Calculated properties

We ran r2SCAN with HSE06's shift on Te0.73Ge0.17As0.1 glass (remark: a learned potential made the glass; this method failed a lab check: Tauc gap, between like materials) and found that its computed Tauc gap is 0.600 eV. When B0.61Si0.39O1.7 glass is calculated with r2SCAN+rVV10 (remark: a learned potential made the glass), the density is 1.972 g/cm³, the Young's modulus is 36.7 GPa, the mean coordination of the cations is 3.39, the mean bond length is 1.483 Å and the formation energy is -2.71 eV/atom. We ran r2SCAN+rVV10 on silicon calcium oxynitride glass (Si0.87Ca0.13O0.355N1.01) (remark: a learned potential made the glass) and found that its density is 2.914 g/cm³, its Young's modulus is 187 GPa, its mean coordination of the cations is 4.27, its mean bond length is 1.861 Å and its formation energy is -1.59 eV/atom. We ran DFT (r2SCAN) on amorphous Al42Si38Hf20 oxynitride with 35% N (remark: a learned potential made the glass) and found that its static dielectric constant is 10.0.